Simulation summary

## zincblende boron nitride, complex of C incorporated on the N sublattice and a B vacancy, charge 0, spin 1, about C3v symmetry, nucleus: B with 4 N at 1.53 to 1.58 Å, 1.53 Å from the atom with the most spin, mean of 6 alike
PBEsol on HSE06 geometries results
remark: the sign means little, as η is near 1
¹¹B quadrupolar coupling constant C_Q: 0.34 MHz

## cubic yttrium oxide, Sn incorporated on the Y sublattice, yttrium site having 6 oxygen neighbours, mean distance 2.28 Å, excess of spin-up over spin-down worth 1 μB at charge -2 and 0 μB at charge -3
HISS results
remark: one charge is never the lowest (negative U); such values missed their lab check
Franck–Condon relaxation energy in charge state -2 after a vertical transition from charge state -3: 0.93 eV
Huang–Rhys factor on the q = -2 potential energy surface, starting from the q = -3 structure: 23
ħω_eff, charge state q = -2, along the -2/-3 configuration coordinate: 34 meV
Franck–Condon relaxation energy in charge state -3 after a vertical transition from charge state -2: 0.92 eV
Huang–Rhys factor on the q = -3 potential energy surface, starting from the q = -2 structure: 23
ħω_eff, charge state q = -3, along the -2/-3 configuration coordinate: 33 meV

## gas-phase ion-pair formation e⁻ + MoCl(NMe2) → MoCl⁻ + NMe2⁺ (rearranged) + e⁻
CCSD(T)//ωB97X-D3(BJ) results
remark: not checked against measurements; a ground state's spin is unsure
thermochemical threshold at 0 K: 7.66 eV

## tetragonal dititanium nitride (P42/mnm), bound Ar–vacancy pair, with the vacancy on the N site,, nearest neighbors of Ar: 6 Ti
r²SCAN results
remark: rough, from a coarse k-mesh
relaxation volume ΔV_rel: 12.9 Å3

## O vacancy with added F near the Si4O5N2/Si(001) interface, a-Si4O5N2 side of interface 1, d = 1.5 Å
HSE results
remark: one site in one model; the passivant doesn't stay bonded at the defect; not checked against measurements
F binding energy (positive if bound) relative to interstitial F 4.7 Å into amorphous Si4O5N2, Fermi level at the CBM of Si: 0.34 eV

## bromine loss from adsorbed TiBr4 (TiBr4* → TiBr3* + Br*) on the Si-terminated C54-TiSi2(111) slab carrying 3.7 preadsorbed N(CH3)2/nm², surface cell area 1.36 nm²
optB88-vdW//rev-vdW-DF2 results
remark: the same calculation in rev-vdW-DF2 missed its lab check on clean surfaces' barriers; an adsorbed state may be short-lived; the surface itself rearranges; the layer rearranges into a higher form than its reference, and a lower one may exist; the barrier may be far too high, as the top wasn't joined to the reactant; no saddle, as the path falls straight to the products
barrier along the proposed path, relative to the adsorbed reactant: 1.26 eV

## β-Ga2O3 (C2/m), Ca on Ga's site next to In on Ga's site, charge 0, spin 1/2, on the Ga site with 6 O at a mean 2.00 Å and the Ga site with 6 O at a mean 2.00 Å, about C1 symmetry, nucleus: Ca with 6 O at 2.14 to 2.32 Å, part of the defect, 2.32 Å from the atom with the most spin
DD-PBE0 on HSE06 geometries results
eQV_zz/h for ⁴³Ca: -4.12 MHz
net unpaired spin inside the atomic Voronoi polyhedron: -0.001 electrons

## SiO2 on Si(001) under 1.5% biaxial compression, Si atom (bonded to 4 Si at 2.34 to 2.58 Å; 2.1 Å from the defect's centre; 6.3 Å into the Si from the interface) at a Si vacancy (charge -1; spin moment 1 μB; 7.7 Å into the Si from the interface) in a stack
PBEsol ΔSCF on HSE06 geometries results
remark: atoms' shifts narrowly missed their lab check; one small model of the interface; the frozen core made Si's shifts 12% too large in test molecules
Si 2p chemical shift due to final-state effects, relative to the same atom in the defect-free system: -0.16 eV

## Ir(Me-amd)(CO)2 + NH2 → Ir(CH3NC(CH3)NCH2)(CO)2 + NH3 in the gas phase, Me-amd: N,N'-dimethylacetamidinate
ωB97X-D3(BJ) results
entropy of the doublet transition state relative to the separated reactants at 298 K and 1 bar: -181.4 J/(mol K)
ΔE_ZPE (doublet TS minus separated reactants): 8.9 kJ mol⁻¹

## cubic zirconium carbide (Fm-3m), one excess In atom, occupying a C site after displacing its C atom
r²SCAN results
net Bader charge of indium: -0.30 e
magnetic moment on the In atom: 0 μB
relaxation volume ΔV_rel: 25.5 Å3
minimum In-C distance: 2.26 Å
minimum In-Zr distance: 2.61 Å

## amorphous In-Ga-Zn oxide (In:Ga:Zn = 2:1:3), H atom (neighbours Zn at 1.61 Å (which has 3 O), Zn at 1.86 Å (4 O); nearest O at 2.46 and 2.51 Å) at an O vacancy holding one H (charge -1; as H on metal; the missing O was bonded to 2 In and 2 Zn; nearest metals In at 1.4 Å, In at 2.3 Å, Zn at 2.4 Å, Zn at 3.1 Å and Zn at 3.1 Å)
LAK on r2SCAN geometries results
remark: such values missed their lab check, which had only other elements; a learned potential made the glass; it may ionize in a larger cell; metals trap two of the electrons, and in HSE06 such forms are almost never as stable as charge +1
nuclear quadrupole coupling constant C_Q of ²H: 0.050 MHz
asymmetry parameter η of the electric field gradient tensor: 0.64

## Mg-Zr co-doped h-BN-like AlN (8.33% Mg, 8.33% Zr of cation sites), constrained to be planar, epitaxially strained to the (0001) plane of the wurtzite phase at +1% biaxial strain, single Al40Mg4Zr4N48 SQS
DFT-LDA results
remark: not checked against measurements
a lattice parameter: 3.190 Å
c-axis lattice parameter: 4.381 Å

## monoclinic IGZO (P2/m), complex of Li incorporated on the Zn sublattice and an interstitial F atom, Ga and Zn ordered in rows, charge -1, spin 1/2, about C1 symmetry, nucleus: F with 1 Li at 1.80 Å, 1 Ga at 1.87 Å and 1 Zn at 2.13 Å, part of the defect, 2.19 Å from the atom with the most spin
PBEsol on HSE06 geometries results
net unpaired spin inside the atomic Voronoi polyhedron: 0.083 electrons

## zincblende Si0.5Ge0.5, complex of Sn incorporated on the Ge sublattice and a Si vacancy, ordered alloy, ground-state structure in each charge state
DD-r2SCAN results
remark: not checked against measurements
ΔV_rel (q = -2, E_F = E_V): -11.9 Å3
defect relaxation volume in charge state -2 at E_F = E_CBM: -6.6 Å3
gradient of formation energy against tensile biaxial strain, (001) plane, charge -2, p-type limit (E_F at VBM): 83 meV/%
minimum ∂E_form/∂ε over orientations, uniaxial tension along [110] with lateral relaxation, charge state -2, Fermi level at E_v: -40 meV/%
maximum strain derivative of the defect formation energy over orientations, uniaxial tension along [110], charge state -2, Fermi level at the VBM: 120 meV/%

## the reaction CH3CH2CHC* → CH3CHCHC* + H* on Mo/Si-terminated tetragonal MoSi2(110)
harmonic transition-state theory on RPBE//rev-vdW-DF2 results
log10 k_fwd (s⁻¹) at 200 °C: 4.1
log10 k_fwd (s⁻¹) at 300 °C: 5.6
log10 k_fwd (s⁻¹) at 400 °C: 6.6
log10 of the site-normalized backward rate constant in s⁻¹ at unit coverages, 300 °C: 6.6

## aqueous oxidation of the Si-C bond of Si(OH)F2-CH3 (a cluster model of a low-k organosilicate) by HO2⁻, 3 additional explicit water molecules, 1 M etchant, stepwise oxidation
ωB97M-V/SMD//B3LYP-D4 results
remark: this method missed its lab check; probably too high, as this functional overestimates saddles with a long O-O bond
effective activation Gibbs energy at 25 °C (maximum rise above the lowest preceding minimum, reactants included): 117.0 kJ mol⁻¹
log10 of the pseudo-first-order Eyring rate constant per bond in s⁻¹ at 25 °C and 1 mol/L etchant: -7.7
dilute-limit log k at 25 °C (k = second-order Eyring rate constant per bond in M⁻¹ s⁻¹): -4.3

## cubic hafnium nitride (Fm-3m), copper atoms randomly occupying hafnium lattice sites, 24% of Hf sites, equivalent to 12.0 per 100 total lattice sites, no thermal vibrations, isotropic average
PBEsol + Kubo-Greenwood results
remark: over 15% unsure, as the sampled cells differ; the lattice partly rebuilt itself on relaxing; not fully relaxed
ρ_res: 208 μΩ·cm
residual electrical resistivity normalized by defect concentration: 17 μΩ cm per % of sites

## otherwise H-passivated Ge(001)-2×1 surface, reaction SiH3Cl(g) → SiH3* + Cl* (dissociative adsorption; SiH3 goes to the Ge atom and Cl to the Sn atom) at neighbouring atoms of two dimers in one row (bare Ge and bare Sn), 2.56 nm² surface cell
HSE06-D3(BJ)//r2SCAN+rVV10 results
remark: r2SCAN+rVV10 missed its lab check on barriers
energy barrier measured from the adsorbed state: 0.53 eV
transition state energy with respect to the isolated reactants: -0.07 eV
barrier for the reverse reaction: 1.76 eV
overall kinetic barrier (largest cumulative energy climb between any state and a later one): 0.53 eV

## amorphous indium-gallium oxide (1:5 In:Ga), O atom (bonded to 1 In and 2 Ga; 3.63 Å from the defect) (the higher in coupling of 2 such) at an O vacancy (charge 0; the missing O was bonded to 3 Ga; nearest metals Ga at 1.4 Å, Ga at 1.6 Å, Ga at 2.8 Å, Ga at 3.2 Å and Ga at 3.4 Å)
HSE06 on r2SCAN geometries results
remark: such values missed their lab check; a learned potential made the glass
NQCC C_Q for ¹⁷O: 5.48 MHz

## supported Nb_4 cluster on bare β-phase Mo2N(001), most stable structure located, not reacted with the substrate
r2SCAN+rVV10 results
remark: this method missed its lab check; rests on an intact structure that is metastable against reacting with the surface; the slab's magnetism may be an artefact
binding energy of one atom to the rest of the adsorbed cluster, relative to an isolated adatom (positive if bound): 1.74 eV
ΔE of fission into supported clusters of size 2 and 2: 1.96 eV

## elementary step cyclo[CCCH2CH2CCCHCH]* + O* -> cyclo[CCCH2CHCCCHCH]* + OH* on the Ir(100) surface
RPBE//rev-vdW-DF2 results
remark: not checked against measurements
Δ_rE for separately adsorbed species: -0.03 eV

## orthorhombic Nb3B4 (Immm), Fuchs–Sondheimer p = 0, no grain-boundary scattering, averaged over orientations
PBEsol + a Boltzmann size-effect model results
remark: not checked against measurements; its bulk resistivity comes from a calculation that missed its lab check
square-wire resistivity at 295 K and 5 nm linewidth: 29.3 μΩ·cm
square-wire resistivity at 295 K and 10 nm linewidth: 19.0 μΩ·cm
square-wire resistivity at 295 K and 20 nm linewidth: 13.8 μΩ·cm
square-wire resistivity at 295 K and 50 nm linewidth: 10.8 μΩ·cm

## a-Al2SiO5, one H2O molecule, at one cell's bottleneck, in a ring of 5 Al, 3 Si and 8 O atoms, centred 1.45 Å from the nearest atom of the undisturbed glass, closest contact H to O 1.65 Å
rev-vdW-DF2 on r2SCAN+rVV10 geometries results
remark: not checked against measurements; a learned potential made the glass; bonds of the glass change; for the intact gas, which may also react with the glass; one of the path's saddles is unconfirmed, so the barrier may be too low; a lower path may be missing
permeation energy barrier ΔE_perm (top of the easiest pathway through the glass, with the free gas as zero): 0.97 eV
energy barrier for diffusion along the easiest path through the glass (highest point minus lowest-energy site): 2.07 eV

## bixbyite indium oxide (Ia-3), complex of Mg incorporated on the In sublattice and N incorporated on the O sublattice, charge +2, spin 1, on the In site with 6 O at a mean 2.19 Å, about C1 symmetry, nucleus: Mg with 5 O at 1.99 to 2.16 Å and 1 N at 2.33 Å, part of the defect, 2.33 Å from the atom with the most spin
r2SCAN on HSE06 geometries results
remark: the isotropic part lacks core polarization
²⁵Mg Fermi contact term a_iso: 1.61 MHz
b(²⁵Mg) = (A∥ − a)/2: -0.14 MHz

## reaction RhCl(CO)2* → Rh(CO)2* + Cl* on Si-terminated MnP-type RhSi(011) (axes b < a < c) precovered with 7.6 Cl per nm², surface cell area 1.58 nm²
harmonic transition-state theory on RPBE//rev-vdW-DF2 results
remark: the layer rearranges into a higher form than its reference, and a lower one may exist; an adsorbed state may be short-lived; may be too fast, as any rise to the separated fragments isn't counted; the reactant is unbound in this method, so this means little
log10 k_fwd (s⁻¹) at 200 °C: 13.0
log10 k_fwd (s⁻¹) at 300 °C: 13.1
log10 k_fwd (s⁻¹) at 400 °C: 13.1

## amorphous indium-gallium oxide (1:1 In:Ga), O atom (bonded to 3 In and 1 Ga; 2.53 Å from the defect) at an O vacancy (charge +2; the missing O was bonded to 3 In and 1 Ga; nearest metals In at 2.0 Å, In at 2.1 Å, Ga at 2.3 Å, In at 2.5 Å and Ga at 3.3 Å)
r²SCAN results
remark: such values missed their lab check; a learned potential made the glass
NQCC C_Q for ¹⁷O: -2.51 MHz
asymmetry parameter η of the electric field gradient tensor: 0.76

## Ru solute at the Ir(111)∥BLG coincidence-lattice interface, one solute atom in 0.83 nm², cells matched 13:16 at the surfaces, in-plane twist 13.9°, graphene strains -0.5% and -0.5%
RPBE+D4 results
remark: not checked against measurements; an idealized interface, with no sites tried inside the graphene
solute segregation energy to the lowest-energy site from a substitutional site in bulk Ir (negative if bound): -0.10 eV

## In-Ga-Zn oxide (amorphous, 2:3:1 metal atomic ratio), In atom (bonded to 6 O; 2.92 Å from the defect) at interstitial H (charge +1; as a hydroxyl; nearest metals In at 2.5 Å, In at 2.6 Å, In at 2.8 Å, In at 2.9 Å and Ga at 3.1 Å)
HSE06 on r2SCAN geometries results
remark: such values missed their lab check, which had only other elements; a learned potential made the glass
C_Q (e²qQ/h) of ¹¹⁵In: 146 MHz

## HfZrO4 (Pc), La on Zr's site next to Sr on Hf's site, an ordered alloy, in its lowest form at each charge
DD-r2SCAN results
remark: not checked against measurements
acceptor level (-/0) above E_v: 1.13 eV
linear pressure coefficient of ε(0/-1) − E_VBM: 2 meV/GPa
pressure coefficient of E_C − ε(0/-1): 11 meV/GPa

## the reaction CH3CH2OH* → CH3CHOH* + H* on Mo(110) precovered with 10.7 O per nm², 1.12 nm² cell
harmonic transition-state theory on optB88-vdW//rev-vdW-DF2 results
remark: the same calculation in rev-vdW-DF2 missed its lab check on clean surfaces' barriers; the layer has a lower arrangement that the search missed
log10 k_fwd (s⁻¹) at 200 °C: -0.3
log10 k_fwd (s⁻¹) at 300 °C: 1.8
log10 k_fwd (s⁻¹) at 400 °C: 3.3

## gas-phase reaction [Y(NHMe)3]2 → 2 Y(NHMe)3
a collision-limit estimate on PBE0-D3(BJ) results
remark: not checked against measurements
common logarithm of an upper bound on the high-pressure-limit rate constant in s⁻¹ at 300 °C: -2.8
common logarithm of an upper bound on the high-pressure-limit rate constant in s⁻¹ at 400 °C: 0.6

## uncovered (111) face of CoSi2 with a terminal silicon–cobalt–silicon trilayer, surface Si atom (bonded to 3 Co and 2 Si, and to Cl of the adsorbate; level with the adsorbate-free surface's top heavy atom; one of 2 alike) beside intact adsorbed GaCl3, adsorbed at an areal density of 0.91/nm²
PBEsol ΔSCF on r2SCAN+rVV10 geometries results
remark: its lab check passed, but had no case like this; partly dissociated, with a bond stretched by over 18%; at best metastable, as a reacted form is lower
Si 2p3/2 binding energy (referenced to the Fermi level, calibrated to one measured line): 99.85 eV
Si 2p3/2 relative binding energy (substrate line set to zero): 0.27 eV